Simulation summary

According to r2SCAN+rVV10//rev-vdW-DF2, the reaction CH3OH* → CH3* + OH* on Rh(111) precovered with 2.5 Me-amd per nm² (1.57 nm² cell, Me-amd: N,N'-dimethylacetamidinate) (remark: not checked against measurements; the slab's lower magnetic state isn't used) has an energy change of the surface reaction, each species adsorbed on its own of -0.38 eV. At the r2SCAN+rVV10 level, a loss peak (mostly the O-H stretch of weakly hydrogen-bonded OH bonded to Si; the lower in wavenumber of 2 such) in the infrared difference spectrum (after less before, reacting groups only, field normal to the surface, 20 cm-1 line width) of the step O-HfI3* + NH3 → O-HfI2(NH2)* + HI (earlier: HfI4 binds at O-H and loses I as HI) on (101) surface of α-cristobalite SiO₂ with 4.9 Q³ silanols/nm² (1.6 nm² supercell) (remark: not checked against measurements; the product may have lower forms) shows an IIR lost per cell (one line of equal height) of 120 km/mol. According to harmonic transition-state theory on optB88-vdW//rev-vdW-DF2, the reaction RuCl₂(CO)₃* + Zn* → RuCl(CO)₃* + ZnCl* on Ru(0001) precovered with 15.7 Zn per nm² (1.59 nm² surface supercell) (remark: the same calculation in rev-vdW-DF2 missed its lab check on clean surfaces' barriers; it may split as it lands; may be too fast, as any rise to the separated fragments isn't counted) has a log10 of the forward rate constant in site⁻¹ s⁻¹ at 200 °C and unit coverages of 12.9, a log10 of the forward rate constant in site⁻¹ s⁻¹ at 300 °C and unit coverages of 12.9 and a log10 of the forward rate constant in site⁻¹ s⁻¹ at 400 °C and unit coverages of 13.0. According to binary-encounter-Bethe (BEB) theory on G0W0 levels//ωB97X-D3(BJ), gaseous Rh(acac)2 (name: bis(acetylacetonato)rhodium) (remark: not checked against measurements) has a total electron-impact ionization cross section at 8 eV of 0.0248 Å², a total electron-impact ionization cross section at 10 eV of 0.971 Å², a total electron-impact ionization cross section at 12 eV of 2.71 Å², a total electron-impact ionization cross section at 15 eV of 6.33 Å², a total electron-impact ionization cross section at 20 eV of 14.5 Å² and a total electron-impact ionization cross section at 30 eV of 26.4 Å².